Calculated properties

formula  symmetry  system  functional  calculated bandgap energy [eV]  experimental value
BiTiO3  Pm-3m  at 2 GPa  r2SCAN  0.00  -
Ca2TiSnO6  P4/mmm  at 6 GPa  r2SCAN  2.41  -
fluorite cadmium fluoride  -  on the lattice of CaF2  HSE06@PBE  4.88  unstrained CdF2 (Fm-3m): band gap = 8.0 eV (approximate)
CrPSe4  -  sheet, +6% biaxial strain in its plane  PBEsol  0.25  -
rhombohedral lanthanum aluminate  R-3c  +1.6% biaxial strain in the (0001) plane  optB88-vdW  3.93  unstrained LaAlO3 (perovskite, R-3c): band gap = 5.6 eV
Al2PBr  P-6m2  -  PBE0  0.00  -
ZrRe2O8  -  2D sheet  revPBE  0.00  -
ordered Si0.5Ge0.5  P-6m2  -  LDA  0.24  Si0.5Ge0.5 (alloy, amorphous): optical gap = 1.43 eV (film, hydrogenated a-Si,Ge:H, about 50 at.% Ge, magnetron sputtered, Tauc plot)
KLiAu2S2  Amm2  +1.6% biaxial strain in the (001) plane, other dimensions held  GW (G0W0@PBE)  2.91  -
ordered AlP0.25As0.75  Pmm2  -2.4% biaxial strain in the (001) plane, other dimensions held  r2SCANh  1.95  -
Ba2PbTi3O9  P-3m1  -  PBEsol  1.80  -
Cd6SSe2Te3  C2/m  -  PBEsol  0.00  -
ordered Sn0.375Si0.125Ge0.5  P3m1  -1.2% biaxial strain in the (11-20) plane  optB88-vdW  0.00  -
Al4P2AsSb  Cm  +3% uniaxial strain along [010]  PBE+D3  0.85  -
alpha-gallium oxide  -  +1.5% uniaxial strain along [1-100], other dimensions held  LDA  2.59  unstrained Ga2O3 (α, corundum, R-3c): band gap = 5.1 eV
ordered Sc0.625Al0.375N  P-6m2  P-6m2 order with 75% unlike pairs  r2SCAN  1.68  -